Calculations on a free-standing (111) film of 5 cation layers cut from non-polar orthorhombic (Pbcn) Hf0.5Zr0.5O2 (indexed on a 4.9 × 5.7 × 5.2 Å cell, Hf and Zr in alternate planes, with 2 × (O replaced by 2 F) on each face per 48 Å² cell) with r²SCAN+rVV10 (remark: not checked against measurements) yield a CN_eff (cation layer 1 from the higher-E_vac side) of 5.4, a CN_eff (cation layer 2 from the higher-E_vac side) of 5.8, a CN_eff (cation layer 3 from the higher-E_vac side) of 5.8, a CN_eff (cation layer 4 from the higher-E_vac side) of 5.8 and a CN_eff (cation layer 5 from the higher-E_vac side) of 5.3.